Relaxed structures from a DFT study of P on C's site at the C core of the basal 90° Shockley partial in SiC (P63mc)

They can include metastable forms and reference structures, such as a clean host or a free molecule. Learned potentials proposed many of the starting structures, and made any amorphous part.

The defect in the dipole's cell (C447PSi448, charge +1), relaxed in r2SCAN:
896
Lattice="19.5304 -20.1947 -1.4829 17.7455 20.1947 1.5496 0 0 12.3107" pbc="T T T"
Si 5.319 -2.261 -0.09
C 19.099 -17.969 -0.036
Si 20.893 -17.341 -0.035
C 15.688 -15.425 -0.016
C 20.981 -15.449 -0.012
Si 17.46 -14.801 -0.01
Si 22.77 -14.819 -0.004
C 17.499 -12.908 0.012
C 22.813 -12.916 0.022
Si 15.736 -12.277 0.014
Si 21.039 -12.282 0.02
Si 26.387 -12.306 0.045
C 10.429 -10.418 0.025
C 15.737 -10.398 0.033
C 21.051 -10.388 0.04
Si 13.964 -9.783 0.034
Si 19.272 -9.759 0.041
Si 24.618 -9.742 0.049
C 8.648 -7.956 0.008
Si 10.424 -7.37 0.042
C 31.812 -5.316 0.027
Si 6.923 -4.892 -0.01
Si 28.179 -4.574 0.036
C 6.99 -3.018 -0.044
C 33.735 -2.811 -0.008
C 28.169 -2.601 0.001
Si 31.966 -2.149 -0.024
C 26.399 -10.392 0.051
C 13.943 -7.903 0.053
C 19.251 -7.863 0.061
C 24.616 -7.828 0.065
C 29.973 -7.823 0.051
Si 15.699 -7.262 0.061
Si 21.023 -7.229 0.066
Si 26.399 -7.174 0.066
C 10.417 -5.519 0.069
C 15.648 -5.377 0.086
C 20.97 -5.338 0.088
C 26.384 -5.254 0.08
Si 12.146 -4.828 0.086
Si 17.397 -4.729 0.091
Si 22.739 -4.691 0.095
C 12.088 -2.938 0.13
C 17.284 -2.836 0.116
C 22.623 -2.798 0.125
Si 15.493 -2.221 0.127
Si 20.797 -2.187 0.12
Si 26.226 -2.074 0.132
C 20.58 -0.303 0.139
Si 18.776 0.323 0.129
Si 10.326 -2.423 0.161
C 15.272 -0.334 0.156
Si 13.457 0.28 0.207
Si 24.049 0.369 0.196
C 25.843 -0.22 0.301
C 9.895 -0.584 0.436
C 8.306 -0.561 1.128
C 29.62 -0.195 1.302
C 2.913 -0.316 1.418
Si 4.72 0.305 1.392
Si 31.409 0.386 1.423
C 4.924 2.194 1.438
Si 18.239 -17.331 1.505
C 23.651 -15.462 1.533
C 18.326 -15.44 1.526
Si 14.832 -14.778 1.527
Si 20.105 -14.808 1.531
C 14.857 -12.895 1.549
Si 7.768 -7.365 1.544
C 7.781 -5.508 1.532
C 4.429 -2.877 1.455
C 30.998 -2.758 1.529
Si 7.889 -2.399 1.46
Si 2.702 -2.215 1.455
Si 34.666 -2.185 1.524
Si 29.208 -2.05 1.499
C 34.877 -0.291 1.487
Si 36.677 0.334 1.499
C 31.585 2.274 1.497
Si 6.755 2.809 1.465
Si 33.357 2.882 1.51
Si 28.166 3.019 1.525
C 6.811 4.7 1.502
C 28.178 4.868 1.541
Si 29.948 5.449 1.538
C 12.206 9.779 1.55
Si 10.429 10.442 1.543
C 15.799 12.31 1.53
C 21.095 12.279 1.535
Si 17.582 12.931 1.528
Si 22.865 12.874 1.538
Si 12.241 12.976 1.528
C 17.642 14.824 1.506
C 22.899 14.752 1.515
Si 14.097 15.485 1.502
Si 19.43 15.45 1.502
C 19.552 17.35 1.47
Si 17.805 17.995 1.47
C 20.15 -12.911 1.554
C 25.485 -12.934 1.578
Si 13.092 -12.275 1.551
Si 18.381 -12.282 1.555
Si 23.708 -12.286 1.567
C 13.089 -10.408 1.568
C 18.388 -10.393 1.575
C 23.724 -10.384 1.583
Si 11.315 -9.813 1.568
Si 16.614 -9.766 1.576
Si 21.941 -9.75 1.583
Si 27.291 -9.741 1.594
C 11.305 -7.95 1.58
C 16.59 -7.876 1.597
C 21.928 -7.848 1.602
C 27.296 -7.815 1.601
Si 13.057 -7.303 1.594
Si 18.354 -7.243 1.603
Si 23.707 -7.206 1.607
Si 29.079 -7.168 1.589
C 13.022 -5.427 1.621
C 18.298 -5.355 1.626
C 23.666 -5.309 1.627
C 29.093 -5.234 1.576
Si 9.543 -4.929 1.606
Si 14.757 -4.755 1.629
Si 20.057 -4.713 1.631
Si 30.923 -4.659 1.563
Si 25.446 -4.644 1.631
C 10.507 2.082 1.645
C 15.941 2.202 1.649
C 21.25 2.229 1.646
C 26.43 2.389 1.638
Si 12.307 2.771 1.646
Si 17.705 2.838 1.64
Si 22.988 2.876 1.646
C 12.236 4.672 1.603
C 17.616 4.726 1.611
C 22.921 4.76 1.611
Si 8.624 5.297 1.562
Si 14.022 5.333 1.603
Si 19.381 5.365 1.607
Si 24.664 5.429 1.596
C 8.635 7.224 1.554
C 13.991 7.24 1.578
C 19.339 7.257 1.584
C 24.643 7.3 1.578
C 29.954 7.318 1.559
Si 12.204 7.867 1.569
Si 17.559 7.879 1.579
Si 22.868 7.891 1.58
Si 28.18 7.918 1.563
C 17.55 9.771 1.557
C 22.855 9.764 1.564
Si 15.776 10.408 1.551
Si 21.086 10.392 1.557
Si 26.397 10.373 1.567
C 9.556 -3.093 1.668
C 14.656 -2.861 1.66
C 19.938 -2.821 1.656
C 25.352 -2.745 1.668
Si 12.875 -2.263 1.681
Si 18.133 -2.202 1.656
Si 23.489 -2.156 1.669
C 17.928 -0.316 1.671
C 23.221 -0.278 1.721
Si 16.12 0.31 1.684
Si 21.423 0.338 1.682
C 12.58 -0.379 1.759
Si 10.708 0.183 1.884
Si 26.624 0.544 1.883
Si 7.48 0.216 2.771
Si 28.832 0.548 2.806
C 5.611 -0.357 2.881
C 19.097 -17.969 3.042
Si 20.89 -17.34 3.042
C 7.007 -2.982 3.002
Si 5.326 -2.256 2.981
C 32.235 -0.263 2.976
Si 2.056 0.325 2.964
Si 34.031 0.349 3.02
C 7.677 2.114 2.972
C 2.232 2.216 2.983
C 34.203 2.239 3.047
C 29.008 2.394 3.042
Si 4.04 2.838 2.982
Si 30.766 2.943 3.044
Si 5.921 5.352 3.038
C 14.974 14.841 3.045
C 20.285 14.806 3.046
Si 22.062 15.416 3.046
Si 16.775 15.465 3.041
C 16.893 17.363 3.014
C 15.688 -15.425 3.062
C 20.979 -15.447 3.066
Si 17.46 -14.801 3.068
Si 22.767 -14.817 3.073
C 17.499 -12.908 3.09
C 22.811 -12.915 3.1
Si 15.736 -12.277 3.091
Si 21.038 -12.282 3.098
Si 26.387 -12.303 3.122
C 10.429 -10.419 3.103
C 15.737 -10.397 3.111
C 21.051 -10.388 3.117
C 26.399 -10.39 3.129
Si 13.964 -9.782 3.111
Si 19.272 -9.758 3.118
Si 24.618 -9.742 3.127
C 8.65 -7.957 3.087
C 13.943 -7.902 3.13
C 19.251 -7.863 3.138
C 24.616 -7.827 3.142
C 29.972 -7.823 3.129
Si 10.423 -7.363 3.118
Si 15.699 -7.261 3.138
Si 21.023 -7.229 3.144
Si 26.399 -7.174 3.144
C 10.414 -5.511 3.142
C 31.812 -5.316 3.104
Si 6.932 -4.86 3.052
Si 28.179 -4.573 3.113
C 33.734 -2.811 3.069
C 28.169 -2.601 3.078
Si 31.965 -2.149 3.054
Si 9.544 2.699 3.138
C 9.526 4.629 3.117
C 14.936 4.71 3.148
C 25.545 4.831 3.136
C 30.812 4.816 3.072
Si 11.321 5.3 3.132
Si 16.711 5.354 3.144
Si 22.031 5.38 3.146
Si 27.3 5.464 3.091
C 11.309 7.222 3.11
C 16.671 7.252 3.12
C 21.995 7.267 3.122
C 27.295 7.325 3.1
Si 9.531 7.871 3.094
Si 14.885 7.874 3.114
Si 20.219 7.881 3.119
Si 25.52 7.909 3.113
C 9.536 9.792 3.082
C 14.881 9.773 3.093
C 20.206 9.766 3.099
C 25.511 9.771 3.107
Si 13.105 10.418 3.086
Si 18.437 10.402 3.093
Si 23.737 10.38 3.1
C 13.126 12.329 3.069
C 18.455 12.299 3.071
C 23.738 12.255 3.081
Si 14.918 12.945 3.065
Si 20.231 12.915 3.07
C 15.647 -5.376 3.163
C 20.97 -5.338 3.165
C 26.384 -5.254 3.158
Si 12.143 -4.824 3.163
Si 17.396 -4.728 3.168
Si 22.739 -4.691 3.173
C 12.087 -2.936 3.209
C 17.281 -2.835 3.192
C 22.623 -2.798 3.203
Si 10.326 -2.412 3.236
Si 15.488 -2.22 3.201
Si 20.798 -2.187 3.197
Si 26.226 -2.074 3.21
C 15.26 -0.334 3.227
C 20.581 -0.303 3.217
Si 18.778 0.323 3.207
C 13.247 2.17 3.196
C 18.608 2.215 3.183
C 23.867 2.26 3.191
Si 15.024 2.819 3.182
Si 20.36 2.851 3.18
Si 25.57 2.969 3.175
C 20.276 4.737 3.151
Si 13.434 0.279 3.272
Si 24.049 0.369 3.273
C 25.843 -0.22 3.379
C 9.902 -0.576 3.524
C 8.317 -0.561 4.173
C 29.62 -0.195 4.38
Si 4.744 0.299 4.445
C 4.433 -2.876 4.529
Si 7.891 -2.395 4.524
Si 2.706 -2.214 4.53
C 2.923 -0.316 4.489
Si 31.409 0.386 4.501
C 4.93 2.19 4.508
Si 6.767 2.783 4.516
C 19.549 17.349 4.549
Si 17.804 17.995 4.548
C 17.998 19.892 4.522
Si 18.239 -17.331 4.583
C 23.651 -15.463 4.606
C 18.326 -15.44 4.604
Si 14.832 -14.778 4.605
Si 20.105 -14.808 4.609
C 14.857 -12.895 4.627
C 20.15 -12.911 4.632
Si 13.091 -12.274 4.628
Si 18.381 -12.281 4.633
Si 23.708 -12.285 4.644
C 13.089 -10.408 4.646
Si 11.315 -9.811 4.644
Si 7.767 -7.357 4.618
C 7.781 -5.497 4.602
Si 30.923 -4.659 4.64
C 30.998 -2.758 4.606
Si 34.665 -2.185 4.602
Si 29.208 -2.05 4.577
C 34.874 -0.291 4.565
Si 36.673 0.335 4.577
C 31.585 2.274 4.575
Si 33.357 2.882 4.588
Si 28.166 3.019 4.603
C 6.814 4.687 4.571
C 28.179 4.868 4.618
Si 8.624 5.295 4.637
Si 29.948 5.449 4.616
C 8.634 7.224 4.632
C 29.954 7.318 4.637
Si 12.205 7.867 4.646
Si 28.18 7.917 4.641
C 12.206 9.779 4.628
C 17.549 9.771 4.635
C 22.855 9.764 4.642
Si 10.429 10.442 4.621
Si 15.775 10.408 4.628
Si 21.087 10.394 4.635
Si 26.398 10.373 4.646
C 15.798 12.31 4.608
C 21.098 12.282 4.613
Si 17.582 12.93 4.605
Si 22.869 12.882 4.615
Si 12.241 12.976 4.605
C 17.642 14.824 4.584
C 22.906 14.761 4.592
Si 19.429 15.45 4.58
Si 14.097 15.485 4.58
C 25.484 -12.933 4.651
C 18.388 -10.393 4.653
C 23.724 -10.383 4.661
Si 16.614 -9.766 4.654
Si 21.941 -9.75 4.661
Si 27.291 -9.741 4.671
C 11.304 -7.947 4.656
C 16.59 -7.876 4.674
C 21.928 -7.848 4.68
C 27.296 -7.815 4.679
Si 13.057 -7.302 4.67
Si 18.354 -7.243 4.68
Si 23.707 -7.206 4.685
Si 29.079 -7.168 4.667
C 13.022 -5.426 4.697
C 18.298 -5.355 4.702
C 23.666 -5.309 4.705
C 29.093 -5.234 4.654
Si 9.544 -4.922 4.681
Si 14.757 -4.755 4.706
Si 20.057 -4.713 4.709
Si 25.446 -4.644 4.708
C 9.559 -3.088 4.745
C 14.656 -2.861 4.737
C 19.938 -2.821 4.732
C 25.352 -2.745 4.746
Si 18.132 -2.202 4.732
Si 23.489 -2.156 4.746
C 17.927 -0.316 4.745
C 10.511 2.086 4.721
C 15.941 2.202 4.725
C 21.25 2.229 4.724
C 26.43 2.389 4.716
Si 12.309 2.773 4.721
Si 17.705 2.838 4.717
Si 22.988 2.876 4.723
C 12.237 4.673 4.68
C 17.616 4.726 4.688
C 22.921 4.76 4.688
Si 14.023 5.334 4.68
Si 19.381 5.365 4.685
Si 24.664 5.429 4.674
C 13.991 7.24 4.656
C 19.339 7.257 4.661
C 24.642 7.299 4.656
Si 17.559 7.879 4.656
Si 22.868 7.891 4.658
Si 12.876 -2.263 4.756
C 12.584 -0.378 4.837
C 23.221 -0.278 4.799
Si 16.118 0.309 4.755
Si 21.423 0.338 4.76
Si 10.716 0.188 4.957
Si 26.624 0.544 4.96
Si 7.485 0.213 5.787
Si 28.832 0.548 5.883
C 5.613 -0.358 5.951
Si 2.056 0.325 6.032
C 7.679 2.113 6.039
Si 4.042 2.838 6.05
C 19.099 -17.969 6.12
Si 20.893 -17.341 6.119
C 15.688 -15.425 6.14
C 20.981 -15.448 6.144
Si 17.46 -14.801 6.146
Si 6.932 -4.859 6.123
C 7.01 -2.981 6.076
C 33.734 -2.811 6.147
Si 5.329 -2.256 6.053
Si 31.965 -2.149 6.132
C 32.235 -0.263 6.054
Si 34.031 0.349 6.099
C 2.233 2.216 6.058
C 34.203 2.239 6.125
C 29.008 2.394 6.12
Si 30.766 2.942 6.122
C 30.812 4.816 6.149
Si 5.921 5.353 6.104
C 13.126 12.329 6.147
C 18.456 12.299 6.148
Si 14.918 12.945 6.143
Si 20.232 12.916 6.147
C 14.974 14.841 6.123
C 20.287 14.806 6.123
Si 22.065 15.418 6.121
Si 16.774 15.465 6.118
C 16.891 17.363 6.092
Si 22.77 -14.819 6.15
C 17.499 -12.908 6.168
C 22.813 -12.916 6.177
Si 15.736 -12.277 6.169
Si 21.039 -12.282 6.176
Si 26.387 -12.306 6.199
C 10.429 -10.419 6.179
C 15.737 -10.398 6.188
C 21.051 -10.388 6.195
C 26.399 -10.391 6.206
Si 13.965 -9.783 6.188
Si 19.272 -9.759 6.196
Si 24.618 -9.742 6.204
C 8.65 -7.956 6.161
C 13.944 -7.903 6.206
C 19.251 -7.863 6.216
C 24.616 -7.827 6.22
C 29.972 -7.823 6.207
Si 10.423 -7.363 6.193
Si 15.7 -7.261 6.215
Si 21.023 -7.229 6.222
Si 26.399 -7.174 6.221
C 10.415 -5.51 6.217
C 15.649 -5.377 6.239
C 20.97 -5.338 6.243
C 26.384 -5.254 6.236
C 31.812 -5.316 6.182
Si 12.144 -4.824 6.239
Si 17.398 -4.729 6.245
Si 28.179 -4.574 6.191
C 28.169 -2.601 6.156
Si 9.547 2.698 6.209
C 9.527 4.629 6.194
C 14.937 4.711 6.225
C 20.276 4.737 6.229
C 25.545 4.831 6.214
Si 11.322 5.301 6.208
Si 16.712 5.354 6.222
Si 22.031 5.38 6.223
Si 27.3 5.464 6.168
C 11.31 7.222 6.187
C 16.671 7.252 6.198
C 21.995 7.266 6.2
C 27.295 7.325 6.178
Si 9.531 7.872 6.171
Si 14.885 7.874 6.191
Si 20.219 7.882 6.197
Si 25.519 7.909 6.191
C 9.537 9.792 6.16
C 14.881 9.773 6.171
C 20.206 9.766 6.177
C 25.51 9.77 6.185
Si 13.105 10.418 6.164
Si 18.437 10.402 6.17
Si 23.737 10.382 6.177
C 23.739 12.257 6.158
Si 22.739 -4.691 6.25
C 12.089 -2.936 6.286
C 17.284 -2.836 6.269
C 22.623 -2.798 6.281
Si 10.329 -2.409 6.307
Si 15.493 -2.22 6.276
Si 20.797 -2.187 6.274
Si 26.226 -2.074 6.288
C 15.27 -0.334 6.301
C 20.58 -0.304 6.294
Si 13.454 0.28 6.339
Si 18.776 0.323 6.283
C 13.251 2.171 6.272
C 18.607 2.215 6.26
C 23.867 2.26 6.268
Si 15.026 2.821 6.258
Si 20.359 2.851 6.257
Si 25.57 2.969 6.253
Si 24.049 0.369 6.351
C 25.843 -0.22 6.456
C 9.905 -0.567 6.599
C 8.316 -0.559 7.203
C 29.62 -0.195 7.458
Si 4.721 0.301 7.501
C 4.431 -2.877 7.603
Si 7.893 -2.396 7.595
Si 2.704 -2.215 7.604
C 2.912 -0.317 7.56
C 34.877 -0.291 7.643
Si 31.409 0.386 7.579
C 4.928 2.193 7.579
Si 6.759 2.815 7.569
C 6.812 4.704 7.639
C 19.55 17.349 7.625
Si 17.804 17.995 7.624
C 17.998 19.892 7.596
Si 18.24 -17.331 7.661
C 23.654 -15.466 7.685
C 18.326 -15.44 7.681
Si 14.832 -14.778 7.683
Si 20.106 -14.809 7.686
C 14.857 -12.895 7.704
C 20.15 -12.911 7.71
C 25.486 -12.937 7.731
Si 13.092 -12.275 7.706
Si 18.381 -12.282 7.711
Si 23.709 -12.288 7.722
C 13.089 -10.408 7.723
C 18.389 -10.393 7.73
C 23.724 -10.385 7.739
Si 11.315 -9.813 7.72
Si 16.614 -9.766 7.731
Si 21.941 -9.751 7.738
Si 27.291 -9.742 7.749
C 11.305 -7.95 7.731
Si 7.768 -7.362 7.692
Si 13.059 -7.305 7.746
Si 29.079 -7.168 7.745
C 7.783 -5.503 7.673
C 29.092 -5.234 7.732
Si 30.923 -4.659 7.718
C 30.998 -2.758 7.684
Si 34.666 -2.185 7.68
Si 29.208 -2.05 7.655
Si 36.676 0.334 7.654
C 31.585 2.274 7.653
Si 33.357 2.882 7.666
Si 28.166 3.019 7.68
C 28.178 4.868 7.696
Si 8.625 5.298 7.711
Si 29.948 5.449 7.694
C 8.635 7.225 7.709
C 13.992 7.241 7.733
C 19.339 7.257 7.739
C 24.642 7.299 7.734
C 29.954 7.318 7.714
Si 12.205 7.868 7.724
Si 17.559 7.88 7.734
Si 22.868 7.892 7.735
Si 28.18 7.917 7.718
C 12.206 9.779 7.705
C 17.55 9.771 7.712
C 22.855 9.765 7.719
Si 10.429 10.442 7.698
Si 15.776 10.408 7.706
Si 21.088 10.394 7.712
Si 26.398 10.374 7.721
C 15.799 12.31 7.685
C 21.099 12.282 7.69
Si 17.582 12.931 7.683
Si 22.87 12.882 7.691
Si 12.241 12.976 7.683
C 17.642 14.824 7.661
C 22.907 14.762 7.668
Si 19.429 15.45 7.656
Si 14.097 15.485 7.658
C 16.59 -7.876 7.751
C 21.928 -7.849 7.757
C 27.296 -7.816 7.757
Si 18.354 -7.243 7.758
Si 23.707 -7.207 7.762
C 13.026 -5.43 7.771
C 18.298 -5.355 7.78
C 23.666 -5.309 7.783
Si 9.546 -4.925 7.756
Si 14.761 -4.757 7.782
Si 20.057 -4.713 7.786
Si 25.446 -4.644 7.786
C 9.562 -3.086 7.821
C 14.664 -2.863 7.813
C 19.938 -2.821 7.81
C 25.352 -2.745 7.824
Si 12.889 -2.268 7.829
Si 18.133 -2.202 7.81
Si 23.489 -2.156 7.824
C 17.927 -0.317 7.824
Si 16.119 0.309 7.833
Si 21.422 0.338 7.837
C 10.52 2.084 7.797
C 15.941 2.201 7.804
C 21.25 2.229 7.801
C 26.43 2.389 7.794
Si 12.316 2.777 7.798
Si 17.705 2.838 7.795
Si 22.988 2.876 7.801
C 12.239 4.675 7.757
C 17.616 4.726 7.766
C 22.921 4.76 7.766
Si 14.025 5.335 7.757
Si 19.381 5.365 7.763
Si 24.664 5.429 7.752
C 12.616 -0.38 7.901
C 23.221 -0.278 7.876
Si 10.783 0.193 8
Si 26.624 0.544 8.038
Si 7.377 0.313 8.695
C 5.585 -0.355 9.011
Si 28.832 0.548 8.961
C 6.997 -3.008 9.138
Si 5.324 -2.261 9.126
C 32.236 -0.263 9.132
Si 2.062 0.324 9.113
C 2.236 2.215 9.136
C 7.665 2.157 9.095
Si 4.045 2.835 9.129
C 19.1 -17.969 9.197
Si 20.894 -17.342 9.197
C 15.688 -15.425 9.218
C 20.981 -15.449 9.221
Si 17.46 -14.801 9.223
Si 22.771 -14.82 9.228
C 17.499 -12.908 9.245
Si 15.736 -12.277 9.247
C 8.649 -7.955 9.24
Si 6.923 -4.885 9.188
C 33.735 -2.811 9.225
C 28.169 -2.601 9.234
Si 31.965 -2.149 9.209
Si 34.032 0.349 9.176
C 34.203 2.239 9.202
C 29.008 2.394 9.197
Si 30.766 2.943 9.199
C 30.812 4.816 9.227
Si 5.923 5.347 9.187
Si 27.3 5.464 9.246
Si 9.531 7.871 9.249
C 9.537 9.791 9.238
C 14.882 9.773 9.248
Si 13.105 10.418 9.242
Si 18.437 10.402 9.248
C 13.126 12.329 9.225
C 18.456 12.299 9.225
C 23.739 12.256 9.236
Si 14.918 12.945 9.221
Si 20.231 12.915 9.224
C 14.974 14.841 9.2
C 20.285 14.806 9.2
Si 22.063 15.417 9.195
Si 16.775 15.465 9.196
C 16.893 17.363 9.17
C 22.813 -12.917 9.255
Si 21.039 -12.283 9.253
Si 26.387 -12.307 9.278
C 10.429 -10.418 9.257
C 15.737 -10.397 9.266
C 21.052 -10.389 9.273
C 26.399 -10.392 9.284
Si 13.964 -9.783 9.266
Si 19.272 -9.759 9.274
Si 24.618 -9.743 9.282
C 13.943 -7.903 9.285
C 19.251 -7.863 9.293
C 24.616 -7.828 9.298
C 29.973 -7.823 9.284
Si 10.425 -7.369 9.268
Si 15.699 -7.262 9.293
Si 21.023 -7.229 9.299
Si 26.399 -7.174 9.299
C 10.421 -5.518 9.29
C 15.649 -5.377 9.318
C 20.97 -5.338 9.321
C 26.384 -5.254 9.314
C 31.812 -5.316 9.26
Si 12.155 -4.835 9.315
Si 17.398 -4.729 9.324
Si 22.739 -4.691 9.328
Si 28.179 -4.574 9.269
C 17.284 -2.836 9.348
C 18.607 2.215 9.338
C 23.867 2.26 9.346
Si 9.551 2.703 9.28
Si 15.027 2.82 9.338
Si 20.359 2.851 9.335
Si 25.57 2.969 9.331
C 9.527 4.63 9.27
C 14.937 4.711 9.303
C 20.276 4.737 9.306
C 25.545 4.831 9.291
Si 11.323 5.302 9.286
Si 16.712 5.354 9.3
Si 22.031 5.38 9.301
C 11.31 7.222 9.265
C 16.671 7.252 9.276
C 21.995 7.266 9.278
C 27.295 7.325 9.255
Si 14.885 7.874 9.269
Si 20.219 7.882 9.274
Si 25.52 7.909 9.268
C 20.206 9.766 9.254
C 25.511 9.771 9.262
Si 23.737 10.381 9.254
C 12.112 -2.95 9.362
C 22.623 -2.798 9.358
Si 10.361 -2.446 9.378
Si 15.493 -2.222 9.356
Si 20.797 -2.187 9.352
Si 26.226 -2.074 9.365
C 15.27 -0.336 9.383
C 20.58 -0.304 9.372
Si 13.455 0.28 9.423
Si 18.776 0.323 9.362
Si 24.048 0.369 9.429
C 13.249 2.17 9.352
C 25.842 -0.22 9.534
C 10.093 -0.581 9.624
P 8.393 -0.507 10.33
C 29.62 -0.195 10.535
C 2.927 -0.317 10.643
Si 4.742 0.304 10.599
Si 18.24 -17.331 10.738
C 4.438 -2.872 10.684
Si 7.858 -2.603 10.711
Si 2.707 -2.214 10.685
Si 29.208 -2.05 10.733
C 34.877 -0.291 10.72
Si 36.677 0.334 10.732
Si 31.409 0.386 10.657
C 4.931 2.189 10.662
C 31.585 2.274 10.73
Si 6.758 2.789 10.669
Si 33.358 2.882 10.743
C 6.816 4.687 10.725
C 17.643 14.824 10.739
C 22.9 14.754 10.745
Si 14.097 15.485 10.736
Si 19.431 15.45 10.734
C 19.553 17.35 10.703
Si 17.806 17.995 10.703
C 18.002 19.892 10.676
C 23.653 -15.466 10.764
C 18.327 -15.44 10.759
Si 14.832 -14.778 10.76
Si 20.106 -14.809 10.764
C 14.857 -12.895 10.782
C 20.15 -12.911 10.787
C 25.486 -12.938 10.809
Si 13.092 -12.275 10.784
Si 18.381 -12.282 10.788
Si 23.709 -12.288 10.8
C 13.089 -10.408 10.801
C 18.389 -10.393 10.808
C 23.724 -10.385 10.816
Si 11.315 -9.812 10.799
Si 16.614 -9.766 10.809
Si 21.941 -9.751 10.816
Si 27.291 -9.742 10.827
C 11.304 -7.949 10.811
C 16.59 -7.876 10.829
C 21.928 -7.849 10.835
C 27.296 -7.816 10.834
Si 7.766 -7.362 10.773
Si 13.058 -7.306 10.827
Si 18.354 -7.243 10.836
Si 23.707 -7.207 10.84
Si 29.079 -7.168 10.822
C 7.779 -5.497 10.758
C 29.093 -5.234 10.809
Si 9.561 -4.954 10.835
Si 30.923 -4.659 10.796
C 30.998 -2.759 10.762
Si 34.666 -2.185 10.757
Si 28.166 3.02 10.758
C 12.237 4.675 10.836
C 17.615 4.726 10.844
C 22.921 4.76 10.844
C 28.178 4.868 10.774
Si 8.625 5.294 10.792
Si 14.024 5.335 10.836
Si 19.381 5.364 10.84
Si 24.664 5.429 10.829
Si 29.948 5.449 10.771
C 8.635 7.222 10.786
C 13.992 7.241 10.811
C 19.339 7.257 10.816
C 24.642 7.3 10.811
C 29.954 7.319 10.792
Si 12.205 7.867 10.802
Si 17.559 7.879 10.812
Si 22.868 7.891 10.813
Si 28.18 7.918 10.796
C 12.206 9.779 10.783
C 17.55 9.771 10.79
C 22.855 9.764 10.796
Si 10.429 10.442 10.776
Si 15.776 10.408 10.784
Si 21.086 10.392 10.79
Si 26.398 10.374 10.8
C 15.799 12.31 10.763
C 21.096 12.28 10.768
Si 17.582 12.931 10.76
Si 22.866 12.876 10.769
Si 12.241 12.976 10.761
C 13.025 -5.43 10.854
C 18.298 -5.355 10.858
C 23.666 -5.309 10.86
Si 14.761 -4.758 10.863
Si 20.057 -4.713 10.864
Si 25.446 -4.644 10.864
C 9.583 -3.119 10.894
C 14.664 -2.863 10.895
C 19.938 -2.821 10.889
C 25.352 -2.745 10.901
Si 12.888 -2.27 10.916
Si 18.133 -2.202 10.889
Si 23.489 -2.156 10.902
C 17.927 -0.317 10.903
Si 16.119 0.309 10.915
Si 21.422 0.338 10.915
C 10.509 2.083 10.88
C 15.941 2.201 10.882
C 21.25 2.229 10.879
C 26.43 2.389 10.871
Si 12.314 2.778 10.878
Si 17.705 2.838 10.873
Si 22.988 2.876 10.879
C 12.625 -0.381 11.004
C 23.221 -0.278 10.954
Si 10.798 0.201 11.127
Si 26.624 0.544 11.115
Si 28.832 0.548 12.039
C 5.58 -0.352 12.135
C 32.236 -0.263 12.209
Si 2.062 0.324 12.192
Si 7.367 0.309 12.168
C 2.236 2.215 12.215
C 7.654 2.157 12.233
Si 4.044 2.835 12.213
C 16.893 17.363 12.247
Si 34.032 0.349 12.254
C 34.203 2.239 12.28
C 29.008 2.394 12.275
Si 30.766 2.943 12.277
C 9.525 4.629 12.35
C 30.812 4.816 12.305
Si 5.924 5.346 12.268
Si 27.3 5.464 12.324
C 11.309 7.222 12.343
C 27.295 7.325 12.333
Si 9.53 7.871 12.327
Si 14.885 7.874 12.347
Si 25.52 7.909 12.346
C 9.536 9.791 12.315
C 14.881 9.773 12.326
C 20.206 9.765 12.332
C 25.511 9.771 12.34
Si 13.105 10.418 12.319
Si 18.437 10.402 12.325
Si 23.737 10.38 12.333
C 13.126 12.329 12.302
C 18.456 12.299 12.303
C 23.738 12.255 12.314
Si 14.918 12.945 12.298
Si 20.231 12.915 12.302
C 14.975 14.841 12.278
C 20.287 14.807 12.279
Si 22.066 15.415 12.277
Si 16.775 15.465 12.274
C 13.248 2.171 12.431
C 18.607 2.215 12.416
C 23.867 2.26 12.424
Si 9.545 2.702 12.379
Si 15.026 2.821 12.416
Si 20.36 2.851 12.413
Si 25.57 2.969 12.408
C 14.936 4.711 12.381
C 20.276 4.737 12.384
C 25.545 4.831 12.369
Si 11.321 5.301 12.365
Si 16.712 5.354 12.378
Si 22.031 5.38 12.379
C 16.671 7.252 12.354
C 21.995 7.266 12.355
Si 20.219 7.881 12.352
C 18.002 19.892 13.753
